First-principles data

[RPBE//r²SCAN+rVV10] chlorinated m-HfO2(-111) with 9.2 Cl/nm², reaction Hf(dmae)* + Cl* + Hdmae(g) → Hf(dmae)2* + HCl(g) (dmae = 2-dimethylaminoethoxide) at a top Hf atom (originally bonded to 4 O and 3 Cl), 1.31 nm^2 surface supercell (remark: not checked against measurements; includes the strain of a crowded layer; may include a rearrangement of the surface): reaction energy of ligand uptake = 0.46 eV
[LAK on r²SCAN geometries] amorphous In-Ga-Zn oxide (In:Ga:Zn = 1:2:1), O atom (neighbours Ga at 1.88 Å (which has 4 O), Zn at 1.91 Å (3 O), Zn at 1.99 Å (5 O); 3.06 Å from the defect) at an O vacancy (charge +1; the missing O was bonded to 1 In, 1 Ga and 1 Zn; nearest metals In at 1.9 Å, Zn at 2.0 Å, Ga at 2.6 Å, Ga at 3.7 Å and Ga at 3.9 Å) (remark: a learned potential made the glass; this form is never the stable one in HSE06): atomic s spin population ρ_s in the PAW sphere = 0.008 electrons, p-projected spin density integrated over the atomic PAW sphere = 0.107 electrons